{"compound": "Ti-doped Σ11(113)[1-10] symmetric tilt grain boundary in bcc Mo", "system": "solute in place of Mo, solute density per area 3.04 nm⁻²", "method": "PBEsol + Landauer transport", "remark": "the same calculation in r2SCAN missed its lab check on pure metals' clean boundaries; may not be converged", "specific resistance added to the clean boundary's [fΩ m²]": -0.040, "specific resistance [fΩ m²]": 0.777, "mean electron reflection probability [%]": 49.4, "Landauer conductance per area [×10¹⁵ S/m²]": 0.6362}